We ran DFT (r2SCAN) on D023 zirconium trialuminide (at 8 GPa) and found that its change in volume is -6.188 %.
We ran DFT (PBEsol) on tetragonal germanium(IV) oxide (at 5 GPa) and found that its change in volume is -2.074 %.
We ran r2SCAN+rVV10 on WReTe4 (P-6m2) (at 3 GPa) and found that its change in volume is -6.740 %.
We ran DFT (PBE) on La2FeAlO6 (P4/mmm) (at 5 GPa) and found that its change in volume is -2.436 %.
When yttrium orthoniobate (P-4m2) (at 16 GPa) is calculated with DFT (PBE), the change in volume is -7.966 %.
When SnCdO2 (P4mm) (at 3 GPa) is calculated with PBE+D3(BJ), the change in volume is -7.882 %.
We ran DFT (PBEsol) on Ni5Cu3Al4 (P3m1) (at 20 GPa) and found that its change in volume is -8.954 %.
We ran rev-vdW-DF2 on In2PCl (P-6m2) (at 6 GPa) and found that its change in volume is -24.60 %.
When ordered AlP0.5Sb0.5 (R3m) (at 1 GPa) is calculated with DFT (PBE), the change in volume is -1.561 %.
When In2GaAlS6 (P-6m2) (at 2 GPa) is calculated with DFT (PBEsol), the change in volume is -2.218 %.
We ran DFT (LDA) on gallium monophosphide (R-3m) (at 12 GPa) and found that its change in volume is -10.54 %.
We ran DFT (PBE) on chalcopyrite copper indium selenide (I-42d) (at 1 GPa) and found that its change in volume is -1.777 %.
When zinc silicon nitride (P3m1) (at 6 GPa) is calculated with DFT (PBE), the change in volume is -3.248 %.
We ran DFT (PBE) on YIn2AlN4 (I4/mmm) (at 2 GPa) and found that its change in volume is -1.179 %.
We ran PBE+D3(BJ) on AlBN2 (P-6m2) (at 1 GPa) and found that its change in volume is -3.617 %.
When SnC (P63mc) (at 12 GPa) is calculated with DFT (PBEsol), the change in volume is -7.186 %.
When Co3Pd5Ni2 (P3m1) (at 2.5 GPa) is calculated with DFT (PBE), the change in volume is -1.348 %.
We ran DFT (PBEsol) on tungsten(VI) sulfide (P6/mmm) (at 6 GPa) and found that its change in volume is -6.809 %.
When manganese(IV) oxide (P42nm) (at 8 GPa) is calculated with DFT (r2SCAN), the change in volume is -2.888 %.
We ran DFT (PBEsol) on dipalladium silicide (P-62m) (at 2.5 GPa) and found that its change in volume is -1.202 %.
When Pb3HgMgTe5 (R3m) (at 2 GPa) is calculated with DFT (PBE), the change in volume is -4.339 %.
We ran DFT (PBE) on Cu3Ag3Sn2 (P4mm) (at 5 GPa) and found that its change in volume is -5.034 %.
When CuCrNI (R3m) (at 1 GPa) is calculated with rev-vdW-DF2 (remark: not the ground state), the change in volume is -2.127 %.
We ran DFT (PBEsol) on 4H-carborundum (at 4 GPa) and found that its change in volume is -1.730 %.